1. the aqueous cleavage of the Si-C bond of Si(OH)3-CH2Cl (a cluster model of a low-k film, as made or after a plasma) by F⁻, 3 further explicit waters, etchant at 1 mol/L, associative path: DLPNO-CCSD(T)/CBS//B3LYP-D4 plus ωB97M-V/SMD solvation (remark: this method missed its lab check) free energy of activation ΔG_act (25 °C, max. rise from reactants or any prior minimum) 123.1 kJ/mol, log10(k_Eyring/s⁻¹) per bond at 25 °C with 1 mol/L etchant -8.8
2. the aqueous cleavage of the Si-N bond of Si(NH2)3-N(CH3)SiH3 (a cluster model of SiCN) by OH⁻, 3 further explicit waters, etchant at 1 mol/L, an alternative to the lowest path found, associative path: PBE0-D3(BJ)/SMD//B3LYP-D4 (remark: this method missed its lab check; ωB97M-V's Si-N barriers are far below those from measured etch rates) free energy of activation ΔG_act (25 °C, max. rise from reactants or any prior minimum) 67.7 kJ/mol
3. aqueous cleavage of the Al-O bond of [Al(OH)3-OSi(OH)3]⁻ (a cluster model of a silicate of Al) by F⁻, 3 further explicit waters, etchant at 1 mol/L, a path on which the metal first binds the new group: PBE0-D3(BJ)/SMD//B3LYP-D4 (remark: this method missed its lab check; continuum solvation is poor at so high a charge; the metal has fewer neighbors than in many solids, so may react far more easily than its film; the metal may hold too few waters; ωB97M-V's barriers on metals are below measured ones; forms with a further bridge, which can be much lower, were left out) free energy of activation ΔG_act (25 °C, max. rise from reactants or any prior minimum) 52.2 kJ/mol, log10(k_Eyring/s⁻¹) per bond at 25 °C with 1 mol/L etchant 3.7
4. aqueous cleavage of the Si-O bond of Si(OH)2-O in the ring Si(OH)2O(SiH2O) (a cluster model of strained SiO2) by acid hydrolysis with H3O⁺, 3 further explicit waters, etchant at 1 mol/L, an alternative to the lowest path found, associative path: PBE0-D3(BJ)/SMD//B3LYP-D4 (remark: this method missed its lab check; probably too high, as the hydronium must stay beside the bond) free energy of activation ΔG_act (25 °C, max. rise from reactants or any prior minimum) 48.0 kJ/mol
5. the aqueous cleavage of the Si-N bond of Si(OSiH3)(NH2)2-NHSiH3 (a cluster model of silicon oxynitride) by F⁻, 3 further explicit waters, etchant at 1 mol/L, associative path: r²SCAN-D4/SMD//B3LYP-D4 (remark: this method missed its lab check; ωB97M-V's Si-N barriers are far below those from measured etch rates) free energy of activation ΔG_act (25 °C, max. rise from reactants or any prior minimum) 68.2 kJ/mol, log10(k_Eyring/s⁻¹) per bond at 25 °C with 1 mol/L etchant 0.8
6. the aqueous oxidation of the Si-Si bond of SiH2(OH)-Si(OH)3 (a cluster model of silicon) by HO2⁻, 3 further explicit waters, etchant at 1 mol/L, multistep oxidation: ωB97M-V/SMD//B3LYP-D4 (remark: this method missed its lab check) free energy of activation ΔG_act (25 °C, max. rise from reactants or any prior minimum) 32.9 kJ/mol, log10(k_Eyring/s⁻¹) per bond at 25 °C with 1 mol/L etchant 7.0
7. Ge–O bond cleavage in Ge(OH)2F-OGe(OH)3 (a cluster model of GeO2) by HF2⁻ in aqueous solution, 3 further explicit waters, etchant at 1 mol/L, associative path: ωB97M-V/SMD//B3LYP-D4 (remark: this method missed its lab check) free energy of activation ΔG_act (25 °C, max. rise from reactants or any prior minimum) 32.9 kJ/mol, log10(k_Eyring/s⁻¹) per bond at 25 °C with 1 mol/L etchant 7.0
8. oxidation of the Si-Si bond in the silicon cluster model SiH2(OH)-SiH2OH by H2O2 in aqueous solution, 3 further explicit waters, etchant at 1 mol/L, an alternative to the lowest path found, multistep oxidation: PBE0-D3(BJ)/SMD//B3LYP-D4 (remark: this method missed its lab check) free energy of activation ΔG_act (25 °C, max. rise from reactants or any prior minimum) 77.5 kJ/mol